Computed values

Calculations on a Bi atom occupying a S lattice site in stibnite diantimony trisulfide (No. 62) (on the 4c site with 3 Sb neighbours at a mean 2.75 Å, with the pure elements as reservoirs) with HSE06 hybrid DFT (remark: not checked against measurements) yield a formation energy at the VBM for charge state +5 of -1.68 eV, a formation energy at the VBM for charge state +3 of -0.85 eV and a formation energy at the VBM for charge state -1 of 2.73 eV.
Calculations on interstitial Cr in Dy2O3 (Ia-3) (in the growth that favours it most, with chemical potentials relative to the elements of 0 eV for Cr) with r2SCAN with HSE06 band edges (remark: a lower state may be missing; the defect may not keep this charge in a larger cell; an unsure finite-size correction; the guest's 4f shell is frozen; not checked against measurements) yield a formation energy at the VBM for charge state +6 of -6.81 eV.
Calculations on Nb on Si's site in HfSiO4 (I41/amd) (in the growth that favours it most, with chemical potentials relative to the elements of -1.35 eV for Nb and -2.27 eV for Si) with r2SCAN with HSE06 band edges (remark: an unsure finite-size correction; not converged with the cell's size; not checked against measurements) yield a formation energy at the VBM for charge state -5 of 34.77 eV.
With r2SCAN+rVV10 with HSE06 band edges, we obtain for interstitial W in alpha-molybdic anhydride (in the growth that favours it most, with chemical potentials relative to the elements of -4.62 eV for W) (remark: a lower state may be missing; not checked against measurements) a formation energy at the VBM for charge state +4 of -6.06 eV, a formation energy at the VBM for charge state +3 of -4.30 eV, a formation energy at the VBM for charge state +2 of -1.59 eV and a formation energy at the VBM for charge state 0 of 3.67 eV.
With r2SCAN with HSE06 band edges, we obtain for a S atom occupying an O lattice site in lead(II) zirconate (No. 55) (on the 4f site with 2 Zr neighbours at a mean 2.05 Å, in the growth that favours it most, with chemical potentials relative to the elements of -0.92 eV for S and -2.09 eV for O) (remark: a lower state may be missing; not checked against measurements) a formation energy at the VBM for charge state +5 of -3.02 eV, a formation energy at the VBM for charge state +4 of -1.58 eV, a formation energy at the VBM for charge state +3 of -0.21 eV, a formation energy at the VBM for charge state +2 of 0.34 eV, a formation energy at the VBM for charge state 0 of 2.05 eV and a formation energy at the VBM for charge state -1 of 6.04 eV.
With HSE06 hybrid DFT, we obtain for a Rh atom occupying a B lattice site in boron nitride (No. 216) (with the pure elements as reservoirs) (remark: a hybrid suits this metal reservoir poorly; not checked against measurements) a formation energy at the VBM for charge state -2 of 19.69 eV.
Calculations on a P atom occupying a Zn lattice site in ZnMgSe₂ (No. 115) (an ordered alloy, with the pure elements as reservoirs) with HSE06 hybrid DFT (remark: not checked against measurements) yield a formation energy at the VBM for charge state -1 of 6.28 eV and a formation energy at the VBM for charge state -2 of 9.08 eV.
Calculations on interstitial Pd in Al₇ScN₈ (No. 8) (an ordered alloy, with the pure elements as reservoirs) with HSE06 hybrid DFT (remark: a lower state may be missing; a hybrid suits this metal reservoir poorly; not checked against measurements) yield a formation energy at the VBM for charge state +4 of 0.87 eV, a formation energy at the VBM for charge state +3 of 1.25 eV, a formation energy at the VBM for charge state +2 of 1.72 eV and a formation energy at the VBM for charge state +1 of 2.86 eV.
With r2SCAN+rVV10 with HSE06 band edges, we obtain for a Ga atom occupying a Mo lattice site in alpha-molybdenum(IV) telluride (in the growth that favours it most, with chemical potentials relative to the elements of -0.88 eV for Ga and -0.82 eV for Mo) (remark: not converged with the cell's size; not checked against measurements) a formation energy at the VBM for charge state +1 of 2.44 eV.
With r2SCAN with HSE06 band edges, we obtain for interstitial Au in zinc-blende BP (F-43m) (in the growth that favours it most, with chemical potentials relative to the elements of 0 eV for Au) (remark: a lower state may be missing; not checked against measurements) a formation energy at the VBM for charge state +1 of 7.85 eV, a formation energy at the VBM for charge state 0 of 9.29 eV and a midgap formation energy of 8.83 eV.
With r2SCAN with HSE06 band edges, we obtain for Mo on Sc's site in cubic Sc2O3 (Ia-3) (on the 8a site with 6 O neighbours at a mean 2.12 Å, in the growth that favours it most, with chemical potentials relative to the elements of 0 eV for Mo and -4.9 eV for Sc) (remark: the defect may not keep this charge in a larger cell; not checked against measurements) a formation energy at the VBM for charge state -3 of 17.22 eV.
With r2SCAN with HSE06 band edges + a polaron self-interaction correction, we obtain for a Be atom occupying a Zr lattice site in hafnium zirconate (No. 65) (in the growth that favours it most, with chemical potentials relative to the elements of -4.85 eV for Be and -9.04 eV for Zr) (remark: the host itself is unstable; the chemical potentials are unsure; not checked against measurements) a formation energy at the VBM for charge state -1 of 5.73 eV.
With r2SCAN+rVV10 with HSE06 band edges, we obtain for a Ba atom occupying an In lattice site in zinc-blende indium monoantimonide (No. 216) (in the growth that favours it most, with chemical potentials relative to the elements of -2.48 eV for Ba and -0.3 eV for In) (remark: an unsure finite-size correction; not converged with the cell's size; not checked against measurements) a formation energy at the VBM for charge state +1 of 2.12 eV, a formation energy at the VBM for charge state -1 of 3.33 eV and a midgap formation energy of 2.30 eV.
Calculations on interstitial Ag in rhombohedral dibismuth tritelluride (No. 166) (in the growth that favours it most, with chemical potentials relative to the elements of 0 eV for Ag) with r2SCAN+rVV10 with HSE06 band edges (remark: a lower state may be missing; not checked against measurements) yield a formation energy at the VBM for charge state +1 of -0.11 eV and a midgap formation energy of 0.31 eV.
Calculations on interstitial B in AlGaSb₂ (No. 115) (an ordered alloy, in the growth that favours it most, with chemical potentials relative to the elements of 0 eV for B) with r2SCAN+rVV10 with HSE06 band edges (remark: a lower state may be missing; the guest may have taken a host atom's site; not checked against measurements) yield a formation energy at the VBM for charge state +1 of 2.99 eV and a midgap formation energy of 3.53 eV.
Calculations on interstitial P in 4H-carborundum (No. 186) (with the pure elements as reservoirs) with HSE06 hybrid DFT (remark: a lower state may be missing; the guest may have taken a host atom's site; an unsure finite-size correction; not checked against measurements) yield a formation energy at the VBM for charge state +5 of 3.96 eV.
With HSE06 hybrid DFT, we obtain for a Pt atom occupying an Al lattice site in aluminium antimonide (No. 216) (with the pure elements as reservoirs) (remark: a hybrid suits this metal reservoir poorly; not checked against measurements) a formation energy at the VBM for charge state -3 of 5.20 eV.
With r2SCAN with HSE06 band edges, we obtain for P on Zn's site in zinc-blende ZnS (F-43m) (in the growth that favours it most, with chemical potentials relative to the elements of 0 eV for P and -1.58 eV for Zn) (remark: not checked against measurements) a formation energy at the VBM for charge state +2 of 0.18 eV, a formation energy at the VBM for charge state +1 of 0.93 eV, a formation energy at the VBM for charge state 0 of 2.74 eV, a formation energy at the VBM for charge state -1 of 5.35 eV, a formation energy at the VBM for charge state -2 of 8.49 eV and a midgap formation energy of 2.62 eV.
With HSE06 hybrid DFT, we obtain for a Mn atom occupying a Ti lattice site in rhombohedral barium metatitanate (No. 160) (with the pure elements as reservoirs) (remark: not converged with the cell's size; a hybrid suits this metal reservoir poorly; not checked against measurements) a formation energy at the VBM for charge state +3 of 3.53 eV.
With r2SCAN with HSE06 band edges, we obtain for a Li atom occupying a Mg lattice site in ZnMgO₂ (No. 26) (an ordered alloy, in the growth that favours it most, with chemical potentials relative to the elements of -2.48 eV for Li and -4.85 eV for Mg) (remark: the host itself is unstable; the chemical potentials are unsure; not checked against measurements) a formation energy at the VBM for charge state +1 of 1.61 eV, a formation energy at the VBM for charge state -1 of 2.60 eV and a midgap formation energy of 0.67 eV.
Calculations on interstitial Mn in Al₃GaP₄ (No. 215) (an ordered alloy, in the growth that favours it most, with chemical potentials relative to the elements of -0.48 eV for Mn) with r2SCAN with HSE06 band edges (remark: a lower state may be missing; not checked against measurements) yield a formation energy at the VBM for charge state +2 of -0.52 eV, a formation energy at the VBM for charge state +1 of 0.83 eV, a formation energy at the VBM for charge state 0 of 2.71 eV, a formation energy at the VBM for charge state -1 of 5.29 eV and a midgap formation energy of 1.79 eV.
With r2SCAN+rVV10 with HSE06 band edges, we obtain for a Ba atom occupying a Mo lattice site in rhombohedral moly disulfide (in the growth that favours it most, with chemical potentials relative to the elements of -4.69 eV for Ba and -2.59 eV for Mo) (remark: not checked against measurements) a formation energy at the VBM for charge state -1 of 8.43 eV, a formation energy at the VBM for charge state -2 of 9.48 eV and a midgap formation energy of 7.72 eV.
Calculations on Pd on Ga's site in GaAl7N8 (Cm) (an ordered alloy, in the growth that favours it most, with chemical potentials relative to the elements of -1.05 eV for Pd and -0.27 eV for Ga) with r2SCAN with HSE06 band edges (remark: the defect may not keep this charge in a larger cell; an unsure finite-size correction; not checked against measurements) yield a formation energy at the VBM for charge state +3 of 4.62 eV.
With r2SCAN with HSE06 band edges, we obtain for a Rh atom occupying an Y lattice site in yttrium aluminum garnet (Y₃Al₅O₁₂) (in the growth that favours it most, with chemical potentials relative to the elements of -0.69 eV for Rh and -8.43 eV for Y) (remark: not checked against measurements) a formation energy at the VBM for charge state +2 of -0.78 eV, a formation energy at the VBM for charge state +1 of 0.14 eV, a formation energy at the VBM for charge state 0 of 2.18 eV, a formation energy at the VBM for charge state -1 of 5.26 eV, a formation energy at the VBM for charge state -2 of 9.95 eV and a midgap formation energy of 2.13 eV.
Calculations on interstitial As in Zn₃MgSe₄ (No. 215) (an ordered alloy, in the growth that favours it most, with chemical potentials relative to the elements of 0 eV for As) with r2SCAN with HSE06 band edges (remark: a lower state may be missing; the guest may have taken a host atom's site; an unsure finite-size correction; not checked against measurements) yield a formation energy at the VBM for charge state +3 of 0.86 eV.
Calculations on interstitial Ni in Ga3AlP4 (P-43m) (an ordered alloy, in the growth that favours it most, with chemical potentials relative to the elements of -0.47 eV for Ni) with r2SCAN with HSE06 band edges (remark: a lower state may be missing; an unsure finite-size correction; not checked against measurements) yield a formation energy at the VBM for charge state +3 of 2.11 eV.
Calculations on interstitial Ag in ZrSiO4 (I41/amd) (in the growth that favours it most, with chemical potentials relative to the elements of 0 eV for Ag) with r2SCAN with HSE06 band edges (remark: a lower state may be missing; an unsure finite-size correction; not checked against measurements) yield a formation energy at the VBM for charge state +3 of -0.32 eV.